Q: What does a fit to the RPA's screening (on r2SCAN's bands) give for SrCaLaBiO6 (space group Pc)?
A: The inverse range of the dielectric screening is 1.39 Å⁻¹.

Task: estimate the a fit to the RPA's screening (on r2SCAN's bands) result for AgAlTe2 (space group I-42d).
Answer: inverse range of the dielectric screening 1.15 Å⁻¹

Q: What does a fit to the RPA's screening (on r2SCAN's bands) give for MgAl10O16 (space group Cm, #8)?
A: The inverse range of the dielectric screening is 1.46 Å⁻¹.

Q: What does a fit to the RPA's screening (on r2SCAN's bands) give for Ba7Nb4MoO20 (space group P3m1, #156)?
A: The inverse range of the dielectric screening is 1.39 Å⁻¹.

Q: What does a fit to the RPA's screening (on r2SCAN's bands) give for lithium orthotantalate (space group P2/c, #13)?
A: The inverse range of the dielectric screening is 1.41 Å⁻¹.

Task: estimate the a fit to the RPA's screening (on r2SCAN's bands) result for Zn5SeS4 (space group I-4).
Answer: inverse range of the dielectric screening 1.27 Å⁻¹

Q: What does a fit to the RPA's screening (on r2SCAN's bands) give for Rb2CaH4 (space group I4/mmm, #139)?
A: The inverse range of the dielectric screening is 1.16 Å⁻¹.

Q: What does a fit to the RPA's screening (on r2SCAN's bands) give for chalcopyrite zinc germanium phosphide?
A: The inverse range of the dielectric screening is 1.25 Å⁻¹.

Task: estimate the a fit to the RPA's screening (on r2SCAN's bands) result for C3H4O2N2 (space group C2/c, #15).
Answer: inverse range of the dielectric screening 1.39 Å⁻¹

Q: What does a fit to the RPA's screening (on r2SCAN's bands) give for In2Ti2O7 (space group C2/m, #12)?
A: The inverse range of the dielectric screening is 1.34 Å⁻¹.

Q: What does a fit to the RPA's screening (on r2SCAN's bands) give for Cd3Te2Se (space group Cc, #9)?
A: The inverse range of the dielectric screening is 1.14 Å⁻¹.

Task: estimate the a fit to the RPA's screening (on r2SCAN's bands) result for CuNbO3 (space group C2/m).
Answer: inverse range of the dielectric screening 1.31 Å⁻¹

Task: estimate the a fit to the RPA's screening (on r2SCAN's bands) result for ZnCN2 (space group I-42d).
Answer: inverse range of the dielectric screening 1.33 Å⁻¹

Task: estimate the a fit to the RPA's screening (on r2SCAN's bands) result for ilmenite-type lithium metaarsenate (space group R-3, #148).
Answer: inverse range of the dielectric screening 1.45 Å⁻¹

Task: estimate the a fit to the RPA's screening (on r2SCAN's bands) result for Mg2CdTeSe2 (space group Cmc21, #36).
Answer: inverse range of the dielectric screening 1.14 Å⁻¹

Task: estimate the a fit to the RPA's screening (on r2SCAN's bands) result for InSiAs (space group Imm2, #44).
Answer: inverse range of the dielectric screening 1.18 Å⁻¹

Task: estimate the a fit to the RPA's screening (on r2SCAN's bands) result for baddeleyite-type tantalum oxynitride.
Answer: inverse range of the dielectric screening 1.48 Å⁻¹

Q: What does a fit to the RPA's screening (on r2SCAN's bands) give for raspite (lead tungstate)?
A: The inverse range of the dielectric screening is 1.31 Å⁻¹.

Q: What does a fit to the RPA's screening (on r2SCAN's bands) give for RbLuSe2 (space group R-3m, #166)?
A: The inverse range of the dielectric screening is 1.23 Å⁻¹.

Task: estimate the a fit to the RPA's screening (on r2SCAN's bands) result for InAl2P3 (space group Cc).
Answer: inverse range of the dielectric screening 1.21 Å⁻¹

Task: estimate the a fit to the RPA's screening (on r2SCAN's bands) result for perovskite barium stannate.
Answer: inverse range of the dielectric screening 1.43 Å⁻¹

Q: What does a fit to the RPA's screening (on r2SCAN's bands) give for Mg2CdZnO4 (space group Pmn21, #31)?
A: The inverse range of the dielectric screening is 1.34 Å⁻¹.

Task: estimate the a fit to the RPA's screening (on r2SCAN's bands) result for AgGa5Se8 (space group P-42m).
Answer: inverse range of the dielectric screening 1.21 Å⁻¹

Task: estimate the a fit to the RPA's screening (on r2SCAN's bands) result for Li2O (space group Fm-3m).
Answer: inverse range of the dielectric screening 1.35 Å⁻¹